{"formula": "BaInSn4 intermetallic", "sg": "#191", "xc": "r²SCAN", "E_f [eV per atom]": -0.29}
{"formula": "CaSiH6", "sg": "#216", "xc": "r2SCAN+rVV10", "E_f [eV per atom]": -0.23}
{"formula": "lithium molybdenum hydride LiMo2H3", "sg": "#164", "xc": "r²SCAN", "E_f [eV per atom]": -0.04}
{"formula": "KSnF3", "sg": "R3c", "xc": "rev-vdW-DF2", "E_f [eV per atom]": -2.60}
{"formula": "rubidium potassium thallium fluoride Rb2KTlF6", "sg": "#225", "xc": "r²SCAN", "E_f [eV per atom]": -2.64}
{"formula": "rubidium beryllium titanium oxide Rb2BeTiO4", "sg": "#9", "xc": "r2SCAN+rVV10", "E_f [eV per atom]": -2.72}
{"formula": "Zr2Tc3Mn", "sg": "R-3m", "xc": "r²SCAN", "E_f [eV per atom]": -0.35}
{"formula": "Na3SBr", "sg": "#221", "xc": "r²SCAN", "E_f [eV per atom]": -1.35}
{"formula": "ordered NaTa0.5Nb0.5S2", "sg": "#187", "xc": "r²SCAN", "E_f [eV per atom]": -1.40}
{"formula": "Hg2CeO2F4", "sg": "#164", "xc": "r2SCAN+rVV10", "E_f [eV per atom]": -2.34}
{"formula": "KAu2As", "sg": "P4/nmm", "xc": "r²SCAN", "E_f [eV per atom]": -0.43}
{"formula": "potassium silver arsenide K3Ag3As2", "sg": "#166", "xc": "HSE06", "E_f [eV per atom]": -0.41}